DFT results

amorphous Ga-Zn oxide (Ga:Zn = 5:1), O atom (bonded to 3 Ga; 3.57 Å from the defect) at interstitial H (charge -1; as a hydroxyl; nearest metals Ga at 2.3 Å, Zn at 2.4 Å, Ga at 2.6 Å, Ga at 3.1 Å and Zn at 3.2 Å)
functional: DFT (r2SCAN)
remark: such values missed their lab check; a learned potential made the glass; metals trap two of the electrons
quadrupole coupling C_Q of ¹⁷O: 5.69 MHz
field-gradient asymmetry η: 0.15

indium gallium oxide (amorphous, 1 In per 5 Ga), O atom (bonded to 2 In and 1 Ga at 1.82 to 2.13 Å), defect-free, quenched sample 7
functional: r2SCAN with semicore states
remark: such values missed their lab check; a learned potential made the glass
quadrupole coupling C_Q of ¹⁷O: 5.03 MHz

amorphous In-Ga-Zn oxide (In:Ga:Zn = 2:3:1), O atom (bonded to 2 In and 2 Ga; to 2 In and 1 Ga without the defect; 2.81 Å from the defect) at an O vacancy with one H 2.5 Å away (charge -1; as H on metal; the missing O was bonded to 2 Ga and 1 Zn; the metals nearest to the vacant site are Ga at 1.4 Å, Zn at 1.6 Å, Ga at 2.9 Å, Ga at 3.4 Å and Zn at 3.4 Å)
functional: DFT (r2SCAN)
remark: such values missed their lab check; a learned potential made the glass; metals trap two of the electrons, and in HSE06 such forms are almost never as stable as charge +1
quadrupole coupling C_Q of ¹⁷O: -2.39 MHz
field-gradient asymmetry η: 0.77

amorphous In-Ga-Zn oxide (In:Ga:Zn = 3:2:1), O atom (neighbours Ga at 1.93 Å (which has 4 O), In at 2.18 Å (6 O), In at 2.26 Å (4 O), In at 2.27 Å (6 O); 2.56 Å from the defect) at an O vacancy (charge 0; the missing O was bonded to 2 In and 1 Ga; nearest metals In at 1.5 Å, In at 1.8 Å, Ga at 2.2 Å, In at 3.6 Å and Ga at 3.7 Å)
functional: LAK on r2SCAN geometries
remark: such values missed their lab check; a learned potential made the glass; the structure isn't a minimum in HSE06
quadrupole coupling C_Q of ¹⁷O: -3.46 MHz
field-gradient asymmetry η: 0.74

indium zinc oxide (amorphous, 5 In per 1 Zn), O atom (bonded to 3 In and 1 Zn; to 2 In and 1 Zn without the defect; 2.69 Å from the defect) at an O vacancy (charge +2; the missing O was bonded to 2 In and 1 Zn; nearest metals Zn at 2.3 Å, In at 2.5 Å, In at 2.9 Å, Zn at 3.2 Å and In at 3.2 Å)
functional: LAK on r2SCAN geometries
remark: such values missed their lab check; a learned potential made the glass
quadrupole coupling C_Q of ¹⁷O: -3.55 MHz

amorphous indium gallium zinc oxide with an atomic ratio of In:Ga:Zn = 1:3:6, O atom (bonded to 2 In and 2 Zn; 2.67 Å from the defect) at an O vacancy (charge 0; the missing O was bonded to 3 In and 1 Zn; nearest metals In at 2.0 Å, Zn at 2.4 Å, In at 2.5 Å, In at 2.5 Å and In at 3.0 Å)
functional: LAK on r2SCAN geometries
remark: such values missed their lab check; a learned potential made the glass; it may ionize in a larger cell
quadrupole coupling C_Q of ¹⁷O: -1.70 MHz

gallium zinc oxide (amorphous, 1 Ga per 2 Zn), O atom (bonded to 2 Ga and 2 Zn at 1.87 to 2.28 Å), defect-free, quenched sample 6
functional: r2SCAN with semicore states
remark: such values missed their lab check; a learned potential made the glass
quadrupole coupling C_Q of ¹⁷O: -4.67 MHz

InGaZnO4 in the amorphous state, O atom (bonded to 2 In and 2 Zn; 2.98 Å from the defect) at an O vacancy with one H 2.2 Å away (charge -1; as H on metal; the missing O was bonded to 1 In, 1 Ga and 1 Zn; the metals nearest to the vacant site are In at 1.6 Å, Ga at 1.7 Å, Zn at 2.5 Å, Zn at 2.7 Å and Ga at 3.7 Å)
functional: LAK on r2SCAN geometries
remark: such values missed their lab check; a learned potential made the glass; metals trap two of the electrons, and in HSE06 such forms are almost never as stable as charge +1; the sign means little, as η is near 1
quadrupole coupling C_Q of ¹⁷O: 1.02 MHz

gallium zinc oxide (amorphous, 2 Ga per 1 Zn), O atom (bonded to 3 Ga; 3.07 Å from the defect) at an O vacancy (charge +2; the missing O was bonded to 2 Ga and 1 Zn; nearest metals Zn at 2.6 Å, Zn at 3.0 Å, Ga at 3.1 Å, Ga at 3.2 Å and Ga at 3.6 Å)
functional: LAK on r2SCAN geometries
remark: such values missed their lab check; a learned potential made the glass
quadrupole coupling C_Q of ¹⁷O: 5.61 MHz

amorphous indium gallium zinc oxide with an atomic ratio of In:Ga:Zn = 1:4:1, O atom (neighbours Ga at 1.81 Å (which has 4 O), Zn at 1.92 Å (4 O), Ga at 1.97 Å (3 O); 3.49 Å from the defect) at an O vacancy with one H 3.1 Å away (charge -1; as H on metal; the missing O was bonded to 3 Ga; the metals nearest to the vacant site are Ga at 1.6 Å, Ga at 2.3 Å, Ga at 2.6 Å, Ga at 3.0 Å and Zn at 3.2 Å)
functional: DFT (r2SCAN)
remark: such values missed their lab check; a learned potential made the glass; it may ionize in a larger cell; metals trap two of the electrons, and in HSE06 such forms are almost never as stable as charge +1; includes a lasting rearrangement of the glass; the sign means little, as η is near 1
quadrupole coupling C_Q of ¹⁷O: 5.54 MHz
field-gradient asymmetry η: 0.99

amorphous In-Ga oxide (In:Ga = 1:2), O atom (bonded to 3 Ga; 2.65 Å from the defect) at interstitial H (charge -1; as H on metal; nearest metals Ga at 1.5 Å, Ga at 2.5 Å, Ga at 3.0 Å, Ga at 3.1 Å and Ga at 3.3 Å)
functional: HSE06 on r2SCAN geometries
remark: such values missed their lab check; a learned potential made the glass; usually not the lowest form at this charge
quadrupole coupling C_Q of ¹⁷O: 6.70 MHz

gallium zinc oxide (amorphous, 1 Ga per 1 Zn), O atom (bonded to 1 Ga and 3 Zn at 1.88 to 2.11 Å) (the higher in coupling of 2 such), defect-free, quenched sample 4
functional: r2SCAN with semicore states
remark: such values missed their lab check; a learned potential made the glass
quadrupole coupling C_Q of ¹⁷O: 2.34 MHz

amorphous In-Zn oxide (In:Zn = 2:1), O atom (bonded to 2 In and 2 Zn; 2.60 Å from the defect) at interstitial H (charge -1; as a hydroxyl; nearest metals Zn at 2.5 Å, Zn at 2.7 Å, In at 2.7 Å, In at 3.0 Å and In at 3.0 Å)
functional: HSE06 on r2SCAN geometries
remark: such values missed their lab check; a learned potential made the glass; the structure isn't a minimum in HSE06; it may ionize in a larger cell; metals trap two of the electrons, and in HSE06 such forms are almost never as stable as charge +1; includes a lasting rearrangement of the glass
quadrupole coupling C_Q of ¹⁷O: -1.90 MHz

amorphous indium gallium zinc oxide with an atomic ratio of In:Ga:Zn = 2:1:3, O atom (bonded to 1 In and 2 Zn; to 1 In and 3 Zn without the defect; 3.48 Å from the defect) at an O vacancy (charge +2; the missing O was bonded to 1 In, 1 Ga and 2 Zn; nearest metals Zn at 2.1 Å, Zn at 2.3 Å, In at 2.4 Å, Ga at 2.4 Å and Zn at 3.3 Å)
functional: DFT (r2SCAN)
remark: such values missed their lab check; a learned potential made the glass
quadrupole coupling C_Q of ¹⁷O: 2.72 MHz
field-gradient asymmetry η: 0.89

indium gallium oxide (amorphous, 2 In per 1 Ga), O atom (bonded to 4 In at 2.12 to 2.39 Å), defect-free, quenched sample 3
functional: LAK on r2SCAN geometries
remark: such values missed their lab check; a learned potential made the glass
quadrupole coupling C_Q of ¹⁷O: -3.01 MHz

gallium zinc oxide (amorphous, 1 Ga per 5 Zn), O atom (bonded to 1 Ga and 2 Zn; 3.57 Å from the defect) at interstitial H (charge -1; as H on metal; nearest metals Zn at 1.7 Å, Zn at 2.0 Å, Zn at 2.4 Å, Zn at 2.5 Å and Zn at 2.9 Å)
functional: DFT (r2SCAN)
remark: such values missed their lab check; a learned potential made the glass; usually not the lowest form at this charge; the sign means little, as η is near 1
quadrupole coupling C_Q of ¹⁷O: 4.15 MHz
field-gradient asymmetry η: 0.95